| Formula | Symmetry | System | Method | Result |
|---|---|---|---|---|
| Zr2TiPd2Ni2As4 | Pm, No. 6 | -3% biaxial strain in the (001) plane | HSE06 hybrid DFT | calculated band gap 0.00 eV |
| intermetallic Ta2CrFe | P42/mmc, No. 131 | - | r2SCAN meta-GGA | density 13.49 g/cm³; mean distance to the nearest neighbour 2.658 Å; lattice constant a 6.137 Å; lattice constant c 6.143 Å |